* Ti3MoC2N2 [P4mm]: r2SCAN crystal density 6.134 g/cm³, ⟨dNN⟩ 2.118 Å, lattice parameter a 3.031 Å, length of lattice vector c 8.591 Å, average distance from the Mo site to its 6 nearest neighbors 2.162 Å